interstitial N$_2$ molecule in a-InZnO with In:Zn = 1:1 | HSE06 (remark: a learned potential made the glass; not checked against measurements; a lower hop is often missed; one hop doesn't show how mobile it is) | standard deviation across sites next to voids of the minimum single-jump diffusion barrier of N$_2$ (q = 0) 0.78 eV
interstitial molecular O$_2$ in amorphous In-Ga-Zn-O with In:Ga:Zn of 1:3:6 | r2SCAN (remark: a learned potential made the glass; not checked against measurements; only 4 of 8 sites gave a value; it may sooner change its charge at most sites; a lower hop is often missed; one hop doesn't show how mobile it is; the sites that gave a value needn't be typical) | standard deviation across sites next to voids of the minimum single-jump diffusion barrier of O$_2$ (q = 0) 0.83 eV
an interstitial N2 molecule in amorphous In-Ga-Zn oxide (In:Ga:Zn = 1:1:2) | HSE06 (remark: a learned potential made the glass; not checked against measurements; a lower hop is often missed; one hop doesn't show how mobile it is) | standard deviation across sites next to voids of the minimum single-jump diffusion barrier of N$_2$ (q = 0) 0.63 eV
molecular H$_2$ interstitial defect in a-In$_2$O$_3$ | HISS (remark: a learned potential made the glass; not checked against measurements) | standard deviation across sites next to voids of the minimum single-jump diffusion barrier of H$_2$ (q = 0) 0.35 eV
interstitial molecular N$_2$ in amorphous In-Ga-Zn-O with In:Ga:Zn of 2:1:1 | DD-PBE0 (remark: a learned potential made the glass; not checked against measurements; a lower hop is often missed; one hop doesn't show how mobile it is) | standard deviation across sites next to voids of the minimum single-jump diffusion barrier of N$_2$ (q = 0) 1.27 eV